First-principles data

RPBE on r2SCAN geometries gives Pt migration by the vacancy mechanism in NiAl (Pm-3m) (on Al's site, paired with a vacancy of Al) (remark: not checked against measurements; an upper bound; activation energies built on it missed their lab check) a 3D migration barrier of 2.03 eV and a highest saddle-point energy for solute jumps, relative to the most stable solute–vacancy pair of 0.98 eV.

PBEsol on r2SCAN geometries gives Si vacancy diffusion in cobalt disilicide (Fm3̄m, cubic) (matrix self-diffusion) (remark: not checked against measurements; an upper bound; activation energies built on it missed their lab check) a 3D migration barrier of 1.77 eV.

DFT-r2SCAN gives Ni diffusion by exchange with a vacancy in zirconium (P6₃/mmc, hexagonal) (occupying the Zr lattice site, associated with a missing Zr atom) (remark: not checked against measurements) a migration barrier within the (001) plane of 0.79 eV, an upper limit on the migration energy for diffusion in all three dimensions of 0.84 eV, a highest saddle-point energy for solute jumps, relative to the most stable solute–vacancy pair of 0.79 eV and a solute–vacancy binding energy (positive = attractive) of 0.21 eV.

DFT-PBEsol predicts that migration of the As_Si–V_Si pair in C54 titanium disilicide (path: the lowest for long-range travel along one line) (remark: not checked against measurements) has a migration barrier of 0.90 eV.